Relaxed structures from a DFT study of interstitial N at the Si core of the basal 30° Shockley partial in SiC (P63mc)

They can include metastable forms and reference structures, such as a clean host or a free molecule. Learned potentials proposed many of the starting structures, and made any amorphous part.

The defect in the dipole's cell (C448NSi448, charge -3), relaxed in r2SCAN:
897
Lattice="19.1785 -20.1684 -0.681 18.2296 20.1684 0.7312 0 0 12.3107" pbc="T T T"
Si 11.865 0.267 0.039
C 19.048 -2.831 0.148
C 24.391 -2.77 0.127
Si 20.814 -2.194 0.116
C 15.391 -0.33 0.077
C 17.269 -17.958 0.201
Si 20.835 -17.332 0.201
C 20.897 -5.348 0.234
Si 19.106 -4.727 0.221
Si 15.489 -2.218 0.186
C 15.552 -15.436 0.294
C 20.889 -15.44 0.257
Si 19.116 -14.812 0.269
C 19.146 -12.913 0.302
C 24.507 -12.922 0.326
Si 15.589 -12.293 0.332
Si 20.931 -12.29 0.302
C 15.594 -10.405 0.327
C 20.935 -10.395 0.306
Si 17.371 -9.774 0.304
Si 22.717 -9.757 0.327
C 17.362 -7.879 0.281
C 22.707 -7.854 0.316
Si 15.583 -7.263 0.295
Si 20.92 -7.24 0.28
C 15.561 -5.376 0.266
Si 13.782 -4.756 0.307
Si 24.487 -4.665 0.27
C 13.741 -2.864 0.271
Si 10.249 -2.315 0.333
C 13.808 -12.906 0.369
C 10.258 -10.393 0.425
C 26.291 -10.397 0.392
Si 12.039 -9.778 0.375
C 12.033 -7.894 0.353
Si 10.254 -7.286 0.414
Si 26.296 -7.176 0.406
C 10.25 -5.414 0.418
C 26.302 -5.238 0.385
Si 28.072 -9.759 0.461
C 28.07 -7.848 0.495
Si 8.479 -4.784 0.493
C 8.487 -2.906 0.533
C 31.69 -5.362 0.622
Si 29.915 -4.691 0.589
Si 8.663 0.253 0.588
C 3.223 -2.845 0.67
C 30.016 -2.82 0.724
Si 4.999 -2.218 0.651
Si 31.778 -2.202 0.735
C 5.074 -0.327 0.747
N 27.444 -2.192 0.813
Si 3.325 0.317 0.778
C 31.884 -0.302 0.863
Si 30.134 0.329 0.93
Si 35.421 0.322 0.851
C 3.426 2.204 0.876
Si 7.048 2.789 0.935
C 8.847 2.118 0.984
C 30.198 2.235 1.036
Si 33.738 2.841 0.971
C 7.091 4.689 1.001
Si 5.303 5.339 0.972
Si 28.475 2.959 1.137
Si 10.694 5.298 1.125
Si 32.018 5.367 1.074
C 10.692 7.213 1.133
Si 7.114 7.865 1.051
C 28.488 4.822 1.159
Si 26.711 5.415 1.228
C 26.709 7.296 1.225
Si 12.473 7.854 1.211
Si 28.491 7.899 1.17
C 12.469 9.752 1.221
Si 24.928 10.399 1.224
C 24.93 12.28 1.22
C 24.994 2.258 1.291
Si 12.518 2.787 1.345
Si 23.223 2.866 1.349
C 12.496 4.685 1.256
C 17.863 4.727 1.35
C 23.179 4.756 1.307
Si 16.074 5.349 1.322
Si 21.403 5.373 1.331
C 16.053 7.245 1.284
C 21.384 7.266 1.304
Si 17.828 7.876 1.303
Si 23.155 7.896 1.278
C 17.82 9.764 1.293
C 23.151 9.776 1.262
Si 14.252 10.389 1.267
Si 19.598 10.4 1.291
C 14.261 12.285 1.291
C 19.607 12.291 1.3
Si 12.48 12.922 1.264
Si 17.83 12.916 1.313
Si 23.16 12.91 1.268
C 17.859 14.803 1.348
C 23.176 14.791 1.3
Si 21.412 15.432 1.34
Si 25.073 0.352 1.377
C 14.336 2.19 1.41
C 19.7 2.219 1.408
Si 17.913 2.838 1.412
Si 16.087 15.439 1.353
C 16.142 17.332 1.419
Si 17.927 17.966 1.428
C 23.335 -0.287 1.491
Si 19.802 0.323 1.514
C 18.005 19.859 1.504
C 18.054 -0.32 1.56
Si 14.447 0.299 1.59
C 19.931 -17.959 1.726
Si 18.166 -17.331 1.748
C 16.392 -2.846 1.725
C 21.735 -2.815 1.677
Si 18.147 -2.209 1.675
Si 23.514 -2.167 1.66
C 12.661 -0.352 1.687
C 18.217 -15.439 1.802
Si 16.448 -14.811 1.833
Si 21.794 -14.817 1.806
C 21.824 -12.913 1.84
Si 18.256 -12.293 1.844
C 18.262 -10.401 1.843
Si 20.041 -9.767 1.84
C 14.694 -7.882 1.844
C 20.03 -7.87 1.821
Si 18.248 -7.253 1.812
C 18.225 -5.364 1.772
C 23.588 -5.321 1.808
Si 16.441 -4.739 1.786
Si 21.788 -4.71 1.765
Si 12.827 -2.233 1.802
C 16.475 -12.914 1.864
Si 12.928 -12.281 1.917
Si 23.611 -12.292 1.861
C 12.929 -10.4 1.907
C 23.613 -10.391 1.873
Si 14.704 -9.775 1.868
Si 25.397 -9.752 1.919
C 25.392 -7.838 1.926
Si 12.914 -7.268 1.88
Si 23.603 -7.22 1.858
C 12.894 -5.381 1.863
Si 11.113 -4.758 1.94
C 11.067 -2.832 1.947
Si 9.366 -9.777 1.972
C 9.363 -7.9 1.958
Si 7.59 -7.276 2.019
C 7.599 -5.401 2.043
Si 27.258 -4.704 1.986
Si 28.989 -7.242 2.056
C 29.025 -5.367 2.093
Si 5.839 -4.749 2.104
C 27.477 -2.825 2.109
Si 7.664 -2.255 2.115
Si 32.597 -4.723 2.186
C 5.877 -2.857 2.163
Si 2.35 -2.205 2.221
C 7.825 -0.366 2.192
C 32.669 -2.829 2.275
Si 29.212 -2.188 2.32
Si 34.451 -2.202 2.293
C 2.421 -0.313 2.296
Si 0.668 0.323 2.323
Si 6.023 0.293 2.274
Si 27.634 0.511 2.319
C 34.528 -0.307 2.383
Si 32.766 0.327 2.422
C 6.126 2.177 2.443
Si 4.343 2.822 2.432
C 29.287 -0.302 2.493
C 32.845 2.217 2.508
C 4.396 4.716 2.494
Si 9.778 2.73 2.613
Si 31.091 2.854 2.573
C 9.791 4.649 2.629
C 31.125 4.747 2.619
Si 7.999 5.312 2.565
C 8.011 7.225 2.595
C 27.618 2.346 2.699
Si 29.371 5.41 2.69
C 29.379 7.292 2.702
Si 9.794 7.851 2.662
C 9.791 9.756 2.688
Si 25.857 2.909 2.802
C 25.828 4.788 2.784
Si 13.392 5.329 2.798
Si 24.057 5.393 2.831
C 13.376 7.23 2.765
C 18.721 7.255 2.848
C 24.044 7.281 2.814
Si 15.154 7.865 2.813
Si 20.494 7.884 2.842
Si 25.82 7.901 2.771
C 15.148 9.756 2.811
C 20.487 9.77 2.828
C 25.817 9.776 2.755
Si 11.578 10.386 2.756
Si 16.928 10.394 2.831
Si 22.264 10.403 2.806
C 11.588 12.282 2.789
C 16.938 12.288 2.847
C 22.27 12.29 2.809
Si 15.159 12.914 2.84
Si 20.497 12.916 2.84
C 26.048 -0.277 2.935
C 11.605 2.136 2.886
C 22.351 2.232 2.906
Si 15.234 2.824 2.938
Si 20.573 2.849 2.933
C 15.189 4.714 2.862
C 20.525 4.737 2.881
Si 18.744 5.361 2.881
C 15.192 14.802 2.88
C 20.521 14.8 2.874
Si 18.753 15.437 2.896
Si 22.444 0.337 3.014
C 17.032 2.207 2.959
C 18.801 17.329 2.956
C 15.399 -0.334 3.12
C 20.694 -0.308 3.07
Si 17.144 0.311 3.073
C 19.049 -2.833 3.226
C 24.478 -2.792 3.232
Si 20.816 -2.197 3.193
C 17.271 -17.957 3.28
Si 20.836 -17.333 3.277
C 20.89 -15.441 3.334
Si 19.115 -14.813 3.347
C 15.562 -5.377 3.34
C 20.896 -5.352 3.31
Si 19.106 -4.728 3.299
Si 24.497 -4.693 3.347
C 13.741 -2.868 3.327
Si 15.488 -2.222 3.25
Si 26.293 -2.13 3.323
Si 11.787 0.257 3.287
C 15.553 -15.435 3.371
C 13.81 -12.906 3.446
C 19.146 -12.913 3.38
C 24.504 -12.922 3.403
Si 15.589 -12.293 3.408
Si 20.93 -12.291 3.379
C 15.594 -10.405 3.402
C 20.934 -10.396 3.383
Si 17.371 -9.775 3.381
Si 22.717 -9.761 3.404
C 12.034 -7.894 3.43
C 17.361 -7.88 3.357
C 22.707 -7.858 3.391
Si 15.583 -7.263 3.372
Si 20.92 -7.243 3.357
Si 13.782 -4.759 3.379
C 10.258 -10.391 3.503
C 26.29 -10.402 3.469
Si 12.039 -9.778 3.451
Si 28.075 -9.771 3.541
Si 10.254 -7.288 3.482
Si 26.289 -7.226 3.488
C 10.248 -5.417 3.488
C 26.291 -5.334 3.469
C 28.074 -7.867 3.572
Si 8.476 -4.79 3.582
C 8.474 -2.918 3.643
Si 10.227 -2.314 3.594
C 31.702 -5.365 3.705
Si 29.933 -4.713 3.673
C 3.223 -2.845 3.742
Si 5 -2.217 3.72
C 30.053 -2.826 3.831
Si 31.813 -2.193 3.844
C 5.082 -0.326 3.79
Si 3.328 0.317 3.836
Si 8.59 0.267 3.836
Si 35.427 0.323 3.931
C 31.876 -0.295 3.963
Si 30.113 0.353 4.03
C 3.428 2.203 3.95
Si 7.033 2.806 4.022
Si 5.3 5.342 4.049
C 8.812 2.141 4.081
C 30.208 2.24 4.121
Si 33.74 2.842 4.05
C 7.083 4.698 4.08
Si 7.113 7.862 4.128
C 10.216 -0.506 4.154
Si 28.474 2.917 4.219
C 28.485 4.798 4.238
Si 10.696 5.298 4.199
Si 32.02 5.367 4.152
C 10.693 7.213 4.21
Si 28.491 7.902 4.247
C 12.502 4.689 4.328
Si 26.715 5.41 4.306
C 26.711 7.293 4.303
Si 12.474 7.851 4.291
C 12.47 9.748 4.304
C 23.151 9.776 4.339
Si 14.253 10.387 4.346
Si 24.928 10.4 4.3
C 24.931 12.281 4.296
Si 12.485 12.915 4.342
Si 23.16 12.91 4.343
C 24.996 2.255 4.361
Si 12.532 2.797 4.416
Si 23.224 2.863 4.422
C 17.861 4.726 4.427
C 23.181 4.753 4.384
Si 16.073 5.347 4.401
Si 21.404 5.372 4.408
C 16.052 7.244 4.363
C 21.385 7.265 4.381
Si 17.827 7.875 4.381
Si 23.156 7.896 4.355
C 17.82 9.763 4.372
Si 19.598 10.399 4.369
C 14.265 12.283 4.371
C 19.607 12.291 4.378
Si 17.832 12.915 4.391
C 17.861 14.802 4.428
C 23.177 14.792 4.374
Si 16.091 15.438 4.434
Si 21.412 15.433 4.415
Si 25.116 0.357 4.45
C 14.352 2.192 4.482
C 19.696 2.217 4.486
Si 17.909 2.836 4.49
C 16.151 17.331 4.504
Si 17.932 17.966 4.51
C 18.034 -0.319 4.638
C 23.359 -0.291 4.551
Si 19.79 0.321 4.59
C 18.008 19.858 4.585
C 21.735 -2.82 4.747
Si 18.138 -2.208 4.75
Si 23.515 -2.178 4.728
C 12.844 -0.368 4.743
Si 14.532 0.298 4.652
C 19.934 -17.959 4.805
Si 18.167 -17.332 4.827
C 18.22 -5.364 4.849
Si 21.787 -4.716 4.839
C 16.379 -2.843 4.802
C 18.217 -15.44 4.881
Si 16.448 -14.812 4.912
Si 21.79 -14.814 4.884
C 16.474 -12.914 4.942
C 21.821 -12.913 4.918
Si 18.256 -12.294 4.922
Si 23.608 -12.295 4.939
C 18.261 -10.402 4.92
Si 14.709 -9.781 4.945
Si 20.04 -9.769 4.918
C 14.705 -7.895 4.921
C 20.029 -7.871 4.897
Si 18.246 -7.254 4.889
Si 23.6 -7.232 4.935
C 12.927 -5.42 4.94
C 23.584 -5.337 4.882
Si 16.435 -4.738 4.864
C 27.218 -2.751 4.922
Si 12.872 -2.26 4.876
Si 12.928 -12.28 4.994
C 12.93 -10.399 4.984
C 23.61 -10.397 4.951
Si 25.394 -9.764 5.001
C 9.366 -7.892 5.037
C 25.385 -7.86 5.009
Si 12.931 -7.288 4.957
Si 11.153 -4.838 5.014
Si 27.199 -4.668 5.004
C 11.166 -3.009 5.016
Si 9.368 -9.772 5.05
Si 7.589 -7.277 5.098
Si 28.97 -7.228 5.131
C 7.591 -5.406 5.123
C 28.985 -5.328 5.162
Si 5.83 -4.755 5.183
C 5.845 -2.87 5.242
Si 7.601 -2.248 5.196
Si 32.601 -4.725 5.269
Si 2.358 -2.205 5.3
Si 29.052 -2.16 5.289
C 7.614 -0.358 5.291
C 32.681 -2.833 5.365
Si 34.458 -2.201 5.379
C 2.44 -0.313 5.374
Si 0.676 0.321 5.402
Si 5.927 0.308 5.366
C 29.173 -0.268 5.54
C 34.536 -0.307 5.461
Si 32.78 0.331 5.498
C 6.102 2.19 5.524
Si 4.332 2.833 5.511
C 32.85 2.22 5.588
C 4.39 4.723 5.572
Si 8.001 5.311 5.641
Si 9.796 2.744 5.682
Si 31.097 2.859 5.652
C 9.797 4.656 5.706
C 31.127 4.75 5.697
C 8.011 7.224 5.674
Si 9.795 7.849 5.741
C 27.59 2.37 5.77
Si 29.373 5.413 5.76
C 13.375 7.228 5.846
C 29.38 7.294 5.775
Si 25.821 7.903 5.846
C 9.791 9.752 5.769
C 25.817 9.779 5.831
Si 11.572 10.391 5.834
C 10.242 -0.515 5.893
C 11.636 2.155 5.945
Si 25.836 2.926 5.874
C 15.187 4.713 5.943
C 25.821 4.798 5.861
Si 13.39 5.326 5.88
Si 24.052 5.4 5.908
C 18.721 7.255 5.925
C 24.043 7.285 5.891
Si 15.153 7.864 5.892
Si 20.494 7.885 5.919
C 15.147 9.756 5.891
C 20.488 9.77 5.905
Si 16.927 10.394 5.909
Si 22.264 10.403 5.883
C 11.576 12.295 5.865
C 16.938 12.288 5.926
C 22.271 12.291 5.886
Si 15.159 12.914 5.92
Si 20.498 12.917 5.918
C 25.946 -0.286 6.003
C 17.028 2.207 6.041
C 22.351 2.232 5.979
Si 15.23 2.823 6.018
Si 20.573 2.848 6.008
C 20.525 4.737 5.957
Si 18.743 5.361 5.958
C 15.194 14.802 5.96
C 20.523 14.801 5.952
Si 18.755 15.437 5.976
C 18.805 17.33 6.038
C 20.695 -0.31 6.137
Si 22.447 0.336 6.076
Si 27.592 0.549 6.132
C 15.389 -0.33 6.231
Si 11.865 0.267 6.194
Si 17.137 0.312 6.17
C 19.043 -2.834 6.297
C 24.426 -2.8 6.31
Si 15.487 -2.219 6.34
Si 20.808 -2.199 6.262
Si 26.215 -2.143 6.328
C 17.27 -17.957 6.359
Si 20.835 -17.332 6.357
C 20.889 -15.441 6.413
Si 19.115 -14.813 6.425
C 17.362 -7.88 6.436
Si 20.918 -7.244 6.434
C 15.561 -5.377 6.421
C 20.893 -5.354 6.384
Si 19.103 -4.729 6.373
Si 24.473 -4.697 6.422
C 13.74 -2.864 6.425
C 15.552 -15.436 6.451
C 13.809 -12.906 6.525
C 19.145 -12.914 6.458
C 24.506 -12.925 6.481
Si 15.589 -12.293 6.488
Si 20.929 -12.292 6.457
C 15.594 -10.405 6.483
C 20.933 -10.397 6.461
C 26.29 -10.405 6.549
Si 12.039 -9.777 6.531
Si 17.371 -9.775 6.459
Si 22.715 -9.763 6.482
C 12.034 -7.894 6.509
C 22.703 -7.862 6.47
Si 15.583 -7.263 6.45
C 26.275 -5.311 6.52
Si 13.781 -4.757 6.462
Si 10.249 -2.315 6.488
C 10.259 -10.392 6.58
Si 28.072 -9.767 6.618
C 28.067 -7.857 6.648
Si 10.254 -7.286 6.569
Si 26.283 -7.216 6.556
C 10.25 -5.414 6.573
Si 8.479 -4.784 6.648
Si 29.9 -4.694 6.738
C 8.487 -2.906 6.688
Si 8.663 0.253 6.744
C 31.68 -5.352 6.778
C 3.224 -2.845 6.826
C 29.95 -2.802 6.831
Si 5 -2.218 6.806
Si 31.762 -2.194 6.894
C 5.075 -0.327 6.902
Si 3.325 0.318 6.934
C 31.881 -0.299 7.019
Si 35.423 0.323 7.012
C 3.426 2.204 7.031
Si 30.139 0.337 7.094
C 8.847 2.117 7.14
Si 7.048 2.789 7.091
Si 33.739 2.841 7.132
Si 5.303 5.338 7.127
C 30.198 2.239 7.191
C 7.092 4.688 7.157
Si 32.019 5.367 7.232
Si 7.114 7.861 7.207
Si 28.478 2.967 7.293
C 28.489 4.826 7.313
Si 10.695 5.298 7.281
C 10.692 7.213 7.29
Si 28.492 7.901 7.325
C 24.986 2.263 7.436
C 12.496 4.685 7.412
Si 26.712 5.421 7.381
C 16.053 7.245 7.441
C 26.71 7.3 7.379
Si 12.472 7.854 7.369
Si 23.154 7.898 7.432
C 12.467 9.753 7.381
C 17.82 9.765 7.45
C 23.151 9.777 7.417
Si 14.25 10.391 7.424
Si 19.598 10.4 7.447
Si 24.928 10.399 7.379
C 14.257 12.289 7.448
C 24.93 12.28 7.375
Si 12.475 12.926 7.42
Si 23.16 12.91 7.423
Si 25.056 0.362 7.536
Si 12.518 2.787 7.501
Si 23.215 2.87 7.499
C 17.861 4.727 7.504
C 23.177 4.758 7.461
Si 16.073 5.35 7.478
Si 21.401 5.375 7.485
C 21.383 7.267 7.459
Si 17.827 7.877 7.458
C 19.607 12.292 7.456
Si 17.83 12.916 7.47
C 17.859 14.803 7.506
C 23.177 14.791 7.456
Si 16.088 15.439 7.515
Si 21.413 15.432 7.496
C 23.321 -0.291 7.637
C 14.336 2.19 7.565
C 19.696 2.218 7.561
Si 17.911 2.838 7.566
C 16.146 17.332 7.589
Si 17.929 17.966 7.591
C 18.048 -0.321 7.711
Si 14.447 0.299 7.745
Si 19.794 0.322 7.663
C 18.006 19.859 7.662
C 21.705 -2.821 7.82
Si 18.142 -2.21 7.826
Si 23.472 -2.179 7.799
C 12.661 -0.352 7.842
C 19.932 -17.958 7.883
Si 18.166 -17.33 7.905
C 18.224 -5.365 7.927
Si 16.44 -4.74 7.941
Si 21.776 -4.717 7.915
C 16.388 -2.847 7.878
C 27.193 -2.719 7.894
C 18.217 -15.439 7.959
Si 16.448 -14.811 7.989
Si 21.794 -14.817 7.961
C 16.475 -12.914 8.02
C 21.823 -12.915 7.996
Si 18.256 -12.293 8
Si 23.609 -12.294 8.017
C 18.261 -10.401 7.998
C 23.61 -10.395 8.029
Si 14.704 -9.775 8.023
Si 20.041 -9.768 7.996
C 14.695 -7.882 7.999
C 20.03 -7.871 7.976
Si 12.914 -7.268 8.035
Si 18.248 -7.254 7.967
Si 23.596 -7.23 8.013
C 12.894 -5.381 8.018
C 23.572 -5.336 7.959
Si 12.827 -2.233 7.957
Si 12.928 -12.28 8.073
C 12.929 -10.399 8.062
Si 9.367 -9.776 8.127
Si 25.394 -9.759 8.076
C 9.363 -7.899 8.114
C 25.383 -7.852 8.081
Si 11.114 -4.758 8.095
Si 27.183 -4.646 8.056
C 11.067 -2.832 8.102
Si 7.591 -7.276 8.174
Si 28.963 -7.212 8.208
C 7.599 -5.401 8.198
C 28.97 -5.312 8.235
Si 5.84 -4.749 8.26
Si 32.579 -4.717 8.347
C 5.878 -2.857 8.319
Si 7.665 -2.255 8.27
C 7.825 -0.366 8.347
C 32.626 -2.825 8.434
Si 2.352 -2.205 8.378
Si 29.041 -2.165 8.38
Si 6.023 0.293 8.43
Si 34.427 -2.2 8.453
C 2.422 -0.313 8.452
C 34.52 -0.307 8.54
Si 0.668 0.323 8.48
Si 27.618 0.549 8.488
C 29.254 -0.292 8.634
Si 32.756 0.323 8.586
C 6.126 2.177 8.598
Si 4.343 2.822 8.588
C 4.396 4.716 8.65
C 32.841 2.215 8.666
Si 31.086 2.851 8.735
Si 7.999 5.312 8.721
Si 9.778 2.73 8.768
C 9.791 4.649 8.785
C 31.123 4.746 8.775
Si 29.371 5.412 8.847
C 8.011 7.225 8.753
Si 9.793 7.853 8.819
C 9.789 9.759 8.846
C 27.606 2.371 8.851
Si 25.843 2.934 8.946
C 25.824 4.805 8.933
C 13.376 7.232 8.922
C 29.378 7.294 8.857
Si 25.82 7.903 8.925
C 25.817 9.778 8.91
Si 11.569 10.398 8.911
C 11.569 12.304 8.942
C 11.605 2.136 9.041
C 15.188 4.714 9.017
C 20.521 4.74 9.035
Si 13.392 5.33 8.954
Si 18.741 5.362 9.036
Si 24.052 5.402 8.984
C 18.72 7.256 9.003
C 24.042 7.287 8.968
Si 15.154 7.867 8.969
Si 20.492 7.887 8.996
C 15.146 9.759 8.968
C 20.487 9.772 8.983
Si 16.926 10.396 8.987
Si 22.263 10.404 8.961
C 16.934 12.291 9.003
C 22.27 12.29 8.964
Si 15.152 12.919 8.998
Si 20.497 12.916 8.995
C 15.18 14.808 9.036
C 20.521 14.8 9.03
C 26.007 -0.23 9.071
C 17.032 2.207 9.115
C 22.341 2.239 9.055
Si 15.234 2.825 9.094
Si 20.567 2.852 9.085
Si 18.754 15.437 9.053
C 18.804 17.329 9.115
C 20.678 -0.308 9.217
Si 17.143 0.311 9.229
Si 22.421 0.343 9.157
Si 20.796 -2.196 9.341
Si 26.18 -2.113 9.294
C 15.399 -0.334 9.276
C 17.269 -17.957 9.435
Si 20.836 -17.332 9.432
C 19.036 -2.834 9.379
C 24.394 -2.781 9.353
Si 15.489 -2.222 9.406
Si 11.788 0.257 9.443
C 15.552 -15.436 9.527
C 20.89 -15.44 9.49
Si 19.116 -14.813 9.502
C 19.146 -12.913 9.535
Si 20.93 -12.29 9.535
C 20.934 -10.395 9.539
Si 17.371 -9.774 9.537
C 17.362 -7.879 9.513
Si 15.583 -7.263 9.528
Si 20.919 -7.242 9.514
C 15.562 -5.377 9.496
C 20.893 -5.351 9.466
Si 13.783 -4.758 9.535
Si 19.102 -4.728 9.454
Si 24.468 -4.682 9.49
C 13.741 -2.868 9.483
C 13.809 -12.907 9.602
C 24.504 -12.92 9.559
Si 15.589 -12.293 9.564
C 15.594 -10.405 9.557
C 26.289 -10.396 9.627
Si 12.039 -9.777 9.607
Si 22.716 -9.76 9.561
C 12.034 -7.894 9.586
C 22.706 -7.857 9.551
Si 10.254 -7.288 9.638
Si 26.281 -7.202 9.627
C 10.248 -5.417 9.644
C 26.265 -5.304 9.58
C 10.258 -10.391 9.659
Si 28.072 -9.758 9.695
C 28.064 -7.846 9.726
Si 8.477 -4.79 9.737
Si 10.228 -2.314 9.749
Si 29.882 -4.664 9.825
C 8.475 -2.918 9.798
C 31.668 -5.347 9.857
C 3.225 -2.845 9.898
Si 5.001 -2.217 9.875
C 5.083 -0.326 9.946
C 29.885 -2.793 9.958
Si 31.7 -2.195 9.988
Si 3.329 0.317 9.992
Si 8.59 0.267 9.991
C 31.85 -0.299 10.115
Si 35.422 0.323 10.086
C 3.429 2.204 10.106
Si 30.081 0.326 10.197
C 8.812 2.141 10.236
Si 7.033 2.806 10.177
Si 33.737 2.841 10.207
C 7.084 4.699 10.236
Si 5.3 5.343 10.205
C 10.216 -0.505 10.31
C 30.194 2.229 10.274
Si 32.018 5.366 10.308
Si 7.113 7.866 10.285
Si 28.468 2.921 10.381
C 28.482 4.802 10.393
Si 10.696 5.3 10.355
C 10.693 7.215 10.366
Si 12.472 7.856 10.446
Si 28.49 7.902 10.403
C 24.975 2.308 10.496
C 12.501 4.69 10.483
C 23.171 4.769 10.538
Si 26.712 5.414 10.462
C 16.052 7.245 10.518
C 21.381 7.27 10.536
C 26.71 7.296 10.458
Si 17.827 7.877 10.536
Si 23.154 7.898 10.51
C 12.466 9.757 10.458
C 17.82 9.765 10.527
C 23.151 9.778 10.495
Si 14.248 10.394 10.501
Si 19.597 10.4 10.524
Si 24.928 10.4 10.456
C 14.253 12.292 10.526
C 19.606 12.292 10.533
C 24.931 12.281 10.452
Si 12.468 12.934 10.498
Si 17.829 12.917 10.546
Si 23.16 12.91 10.499
C 23.177 14.792 10.529
Si 25.061 0.434 10.558
C 14.353 2.192 10.638
C 19.697 2.219 10.642
Si 12.532 2.797 10.571
Si 17.909 2.836 10.646
Si 23.208 2.885 10.571
C 17.861 4.726 10.583
Si 16.073 5.348 10.556
Si 21.398 5.38 10.562
C 17.858 14.803 10.582
Si 16.084 15.439 10.588
Si 21.413 15.433 10.571
C 23.326 -0.272 10.688
Si 19.788 0.322 10.747
C 16.14 17.332 10.655
Si 17.925 17.966 10.663
C 18.005 19.859 10.739
C 27.07 -2.711 10.788
C 18.034 -0.319 10.795
Si 14.533 0.298 10.808
C 21.706 -2.815 10.896
Si 18.138 -2.208 10.908
Si 23.463 -2.159 10.856
C 12.845 -0.368 10.899
C 19.934 -17.959 10.959
Si 18.167 -17.331 10.981
C 18.217 -15.439 11.036
Si 21.792 -14.812 11.04
Si 18.246 -7.253 11.046
C 18.221 -5.363 11.007
C 23.585 -5.321 11.043
Si 16.436 -4.738 11.02
Si 21.783 -4.71 10.996
C 16.38 -2.843 10.959
Si 12.873 -2.26 11.032
Si 16.448 -14.811 11.066
C 16.475 -12.913 11.097
C 21.823 -12.91 11.074
Si 12.927 -12.28 11.149
Si 18.256 -12.293 11.077
Si 23.611 -12.29 11.095
C 12.93 -10.399 11.14
C 18.261 -10.401 11.076
C 23.614 -10.388 11.108
Si 14.709 -9.78 11.101
Si 20.041 -9.767 11.074
C 14.705 -7.895 11.077
C 20.029 -7.869 11.055
Si 12.931 -7.288 11.113
Si 23.601 -7.217 11.093
C 12.927 -5.42 11.096
Si 27.156 -4.598 11.112
Si 9.368 -9.773 11.206
Si 25.398 -9.747 11.157
C 9.366 -7.892 11.192
C 25.392 -7.829 11.166
Si 11.154 -4.838 11.169
C 11.167 -3.008 11.171
Si 7.589 -7.277 11.253
Si 28.957 -7.198 11.287
C 7.591 -5.406 11.278
C 28.956 -5.292 11.319
Si 5.83 -4.755 11.338
Si 32.586 -4.722 11.416
C 5.845 -2.87 11.398
Si 7.602 -2.247 11.352
C 7.614 -0.358 11.447
C 32.646 -2.832 11.493
Si 2.357 -2.205 11.454
Si 34.434 -2.201 11.518
C 2.439 -0.313 11.528
Si 5.927 0.308 11.521
C 34.527 -0.308 11.612
Si 0.675 0.321 11.556
Si 32.767 0.325 11.647
Si 28.802 -2.15 11.668
C 29.146 -0.262 11.708
C 6.102 2.19 11.679
C 32.844 2.217 11.741
Si 4.333 2.833 11.666
C 4.391 4.724 11.728
Si 9.796 2.744 11.837
Si 31.089 2.852 11.803
Si 8.001 5.313 11.797
C 8.012 7.226 11.83
C 27.582 2.374 11.925
C 9.797 4.656 11.861
C 31.124 4.747 11.851
Si 29.371 5.412 11.916
C 29.379 7.293 11.932
Si 9.794 7.854 11.896
C 9.788 9.76 11.923
C 10.242 -0.514 12.049
Si 25.832 2.929 12.028
C 25.817 4.802 12.017
Si 13.39 5.326 12.034
C 13.375 7.229 11.999
C 24.041 7.287 12.046
Si 15.153 7.866 12.046
Si 25.82 7.903 12.003
C 15.146 9.757 12.043
C 25.817 9.779 11.987
Si 11.568 10.401 11.989
Si 22.264 10.404 12.039
C 11.565 12.308 12.021
C 22.271 12.292 12.042
C 25.87 -0.174 12.068
C 11.636 2.155 12.1
C 22.354 2.239 12.136
C 15.187 4.713 12.098
C 20.524 4.739 12.113
Si 18.743 5.362 12.114
Si 24.049 5.402 12.064
C 18.721 7.256 12.08
Si 20.493 7.886 12.075
C 20.487 9.772 12.061
Si 16.926 10.395 12.064
C 16.935 12.289 12.08
Si 15.155 12.917 12.073
Si 20.498 12.917 12.073
C 15.186 14.805 12.111
C 20.522 14.801 12.106
Si 18.754 15.438 12.129
Si 26.079 -2.008 12.155
Si 22.449 0.343 12.234
C 17.03 2.207 12.197
Si 15.23 2.823 12.174
Si 20.574 2.85 12.165
C 18.804 17.33 12.189
C 20.698 -0.306 12.298
Si 17.14 0.312 12.328
Si 27.565 0.544 12.288
